tetragonal AgHg2AlTe4 [No. 121] / r2SCAN / single-crystal elastic constant C33 54.00 GPa / single-crystal elastic constant C44 21.97 GPa / VRH Poisson's ratio 0.340 / polycrystalline longitudinal elastic wave velocity v_l 3.121 km/s / v_t (polycrystal) 1.538 km/s / θ_D^el 160.2 K